First-principles data

When Sb-doped 4H-SiC (P6₃mc, 1.0×10²¹ cm⁻³, 2.08% of C sites substituted) (periodically repeated neutral dopants, h site coordinated by 4 Si, r2SCAN lattice constants of the pristine host, site symmetry 3m, no SOC) is calculated with LAK on r²SCAN geometries (remark: the same calculation in HSE06 missed its lab check; another form is close in energy, and other methods may prefer it), the computed change in E_g on adding as many electrons to the undoped host in jellium is -0.025 eV, the electron effective mass from the plasma frequency (undoped host in jellium, same n) is 0.441 m_e and the unscreened plasma energy E_p of the undoped host with an equal conduction-electron density on a uniform positive background is 1.77 eV. We ran TASK on r²SCAN geometries on As-doped 4H-SiC (P6₃mc, 1.3×10²¹ cm⁻³, 2.78% of Si sites substituted) (periodic supercell, dopant charge state q = 0, k site next to 4 C, undoped r2SCAN cell parameters, site point group 3m, SOC not included) (remark: the same calculation in HSE06 missed its lab check; another form is close in energy, and other methods may prefer it) and found that its computed change in E_g on adding as many electrons to the undoped host in jellium is -0.035 eV, its electron effective mass from the plasma frequency (undoped host in jellium, same n) is 0.427 m_e and its unscreened plasma energy E_p of the undoped host with an equal conduction-electron density on a uniform positive background is 2.08 eV. When As-doped Si (Fd-3m, 3.12 at.% substitutional As, 1.5×10²¹ cm⁻³) (neutral dopants arranged periodically, fixed undoped r2SCAN cell, without spin-orbit interaction) is calculated with TASK on r²SCAN geometries (remark: the same calculation in HSE06 missed its lab check), the computed change in E_g on adding as many electrons to the undoped host in jellium is -0.034 eV, the electron effective mass from the plasma frequency (undoped host in jellium, same n) is 0.357 m_e and the unscreened plasma energy E_p of the undoped host with an equal conduction-electron density on a uniform positive background is 2.45 eV. When I-substituted ZnO (P63mc, O-site dopant fraction 2.78%, dopant concentration 1.2×10²¹ cm⁻³) (neutral dopants arranged periodically, fixed undoped r2SCAN cell, without spin-orbit interaction) is calculated with HSE06 on r²SCAN geometries (remark: this method missed its lab check), the computed change in E_g on adding as many electrons to the undoped host in jellium is -0.136 eV, the absorption-edge blueshift for the pristine host with as many added electrons and a uniform compensating background is 1.223 eV, the electron effective mass from the plasma frequency (undoped host in jellium, same n) is 0.437 m_e and the unscreened plasma energy E_p of the undoped host with an equal conduction-electron density on a uniform positive background is 1.93 eV. We ran HSE06 on r²SCAN geometries on SnO2 (P42/mnm) with H on 1.56% of the O sites (8.6×10²⁰ cm⁻³) (periodic array of neutral dopants, at the undoped r2SCAN lattice, no spin-orbit coupling) (remark: this method missed its lab check) and found that its computed change in E_g on adding as many electrons to the undoped host in jellium is -0.086 eV, its absorption-edge blueshift for the pristine host with as many added electrons and a uniform compensating background is 1.238 eV, its electron effective mass from the plasma frequency (undoped host in jellium, same n) is 0.354 m_e and its unscreened plasma energy E_p of the undoped host with an equal conduction-electron density on a uniform positive background is 1.83 eV. We ran LAK on r²SCAN geometries on B-doped SiGe (F-43m, 6.25% of Si sites substituted, 1.5×10²¹ cm⁻³) (ordered alloy, neutral dopants in a periodic supercell, undoped r2SCAN lattice parameters, without SOC) (remark: the same calculation in HSE06 missed its lab check) and found that its computed bandgap shift of the undoped host with the same number of holes and a uniform compensating background is 0.030 eV, its conductivity effective mass of the undoped host with an equal hole concentration in jellium is 0.365 m_e and its unscreened free-carrier plasma energy of the dopant-free host under p-type jellium doping to the same carrier concentration is 2.35 eV. We ran HSE06 on r²SCAN geometries on Ge (Fd-3m) doped with 1.85 at.% substitutional As (8.1×10²⁰ cm⁻³) (periodic dopants in the neutral charge state, undoped r2SCAN lattice vectors, spin-orbit effects omitted, bottom of the conduction band taken at L) (remark: this method missed its lab check; the band edge that is followed isn't the host's outermost in this method) and found that its computed change in E_g on adding as many electrons to the undoped host in jellium is -0.035 eV. We ran TASK on r²SCAN geometries on heavily Zn-doped GaN (P6₃mc) at a doping level of 9.2×10²⁰ cm⁻³ (2.08% of Ga replaced) (neutral dopants arranged periodically, fixed undoped r2SCAN cell, without spin-orbit interaction) (remark: the same calculation in HSE06 missed its lab check) and found that its computed bandgap shift of the undoped host with the same number of holes and a uniform compensating background is 0.028 eV, its optical gap widening in a charged cell of the undoped host with as many holes and a uniform negative background is 0.263 eV, its conductivity effective mass of the undoped host with an equal hole concentration in jellium is 1.41 m_e and its unscreened free-carrier plasma energy of the dopant-free host under p-type jellium doping to the same carrier concentration is 0.945 eV. When GaAs (F-43m) with Si on 6.25% of the As sites (1.4×10²¹ cm⁻³) (periodic array of neutral dopants, at the undoped r2SCAN lattice, no spin-orbit coupling) is calculated with LAK on r²SCAN geometries (remark: the same calculation in HSE06 missed its lab check), the computed bandgap shift of the undoped host with the same number of holes and a uniform compensating background is 0.001 eV, the optical gap widening in a charged cell of the undoped host with as many holes and a uniform negative background is 0.626 eV, the conductivity effective mass of the undoped host with an equal hole concentration in jellium is 0.456 m_e and the unscreened free-carrier plasma energy of the dopant-free host under p-type jellium doping to the same carrier concentration is 2.04 eV. We ran DFT (r2SCAN) on heavily Ti-doped ZnO (P6₃mc) at a doping level of 8.8×10²⁰ cm⁻³ (2.08% of Zn replaced) (neutral dopants arranged periodically, fixed undoped r2SCAN cell, without spin-orbit interaction) (remark: the same calculation in HSE06 missed its lab check) and found that its computed change in E_g on adding as many electrons to the undoped host in jellium is -0.037 eV, its absorption-edge blueshift for the pristine host with as many added electrons and a uniform compensating background is 1.621 eV, its electron effective mass from the plasma frequency (undoped host in jellium, same n) is 0.522 m_e and its unscreened plasma energy E_p of the undoped host with an equal conduction-electron density on a uniform positive background is 2.16 eV. When Sb-doped 4H-SiC (P6₃mc, 0.781% of Si sites substituted, 3.8×10²⁰ cm⁻³) (periodically repeated neutral dopants, h site coordinated by 4 C, r2SCAN lattice constants of the pristine host, site symmetry 3m, no SOC) is calculated with TASK on r²SCAN geometries (remark: the same calculation in HSE06 missed its lab check; another form is close in energy, and other methods may prefer it), the computed change in E_g on adding as many electrons to the undoped host in jellium is -0.010 eV, the electron effective mass from the plasma frequency (undoped host in jellium, same n) is 0.390 m_e and the unscreened plasma energy E_p of the undoped host with an equal conduction-electron density on a uniform positive background is 1.16 eV. We ran LAK on r²SCAN+rVV10 geometries on 2H-MoS2 (P63/mmc) substitutionally doped with arsenic to 3.7×10²⁰ cm⁻³ (1% of the sulfur sites) (layered bulk crystal, periodic neutral dopants, pristine r2SCAN+rVV10 cell, no SOC) (remark: the same calculation in HSE06 missed its lab check) and found that its computed bandgap shift of the undoped host with the same number of holes and a uniform compensating background is 0.002 eV, its conductivity effective mass of the undoped host with an equal hole concentration in jellium is 0.781 m_e and its unscreened free-carrier plasma energy of the dopant-free host under p-type jellium doping to the same carrier concentration is 0.807 eV.